DFT results

Mg$_2$NiGaO$_6$ [R3], biaxial ε$_∥$ = -1%, (0001) plane by r²SCAN => lattice parameter a 4.969 Å, c lattice constant 13.26 Å, mass density 4.798 g/cc, average distance from each atom to its closest neighbor 1.900 Å, shortest bond length from O to its first coordination sphere 1.856 Å, longest O bond length in the first coordination shell 2.105 Å